Simulation summary

We ran PBEsol on antisite disorder in RuSi in Pm-3m (long-range order parameter 0.75, where 1 is ordered and 0 random) (remark: the lattice partly rebuilt itself on relaxing; a cell changed shape, which a film might not allow; not fully relaxed) and found that its typical spacing from one ruthenium atom to the closest other ruthenium atom is 2.78 Å, its typical d_NN(Ru→Si) is 2.39 Å and its typical spacing from one silicon atom to the closest other silicon atom is 2.62 Å.